Calculated properties

Crystal & Space group & Case & Functional & Theoretical band gap [eV] \\
\hline
CrPtO$_2$ & C2/m & biaxially strained by +2% in the (010) plane, cell otherwise fixed & PBEsol & 0.0 \\